Crystal, Case, Theory, Remark, Work function [eV]
ordered Hf0.5Zr0.5SeTe, "sheet, +2% uniaxial strain along a shortest lattice vector", r2SCAN, -, 5.04
TaSe2, "sheet, +1.5% uniaxial strain along a shortest lattice vector", PBEsol, -, 5.51
AgGaSeTe, "sheet, on the lattice of InGaSeTe", HSE06, doubtful: this k-mesh is coarse for a metal, 5.42
GeSe2, sheet, PBEsol, -, 5.55
TaS2, "sheet, +1.6% biaxial strain in its plane", PBE, -, 5.95
TiZrPTe2, sheet, PBEsol, -, 5.03
HfMoS4, sheet, PBE, -, 6.18
TiSe2, sheet, PBEsol, -, 5.34
MoSnS2Se2, "sheet, on the lattice of ZrSnS2Se2", LDA, doubtful, 5.74
SnTe2, sheet, PBE, -, 5.12
CrPTe4, sheet, LDA, -, 5.03
HfMoTe4, "sheet, +0.8% biaxial strain in its plane", r2SCAN, "doubtful: the cells may differ in a second way, such as a distortion that only some of them made, so their differences needn't come from the stated change", 5.38
ZrVAs2Cl2, sheet, LDA, doubtful, 5.19
HfSnSe10, sheet, PBEsol, doubtful, 5.26
ordered W0.5Mo0.5TeS, "sheet, +1.2% biaxial strain in its plane", PBE, -, 4.88
TaNb2S6, "sheet, on the lattice of TaNb2Se6", PBE, -, 5.47